First-principles data

yttrium scandium aluminum nitride YSc₂AlN₄ (space group I4̄m2) by MACE-MPA-0+D3(BJ) (machine-learned potential) (remark: doubtful: the cell and its end members may not have kept one structure) → formation energy referenced to the I4/mmm phases of YSc₃N₄ and YAl₃N₄ 68.75 meV atom⁻¹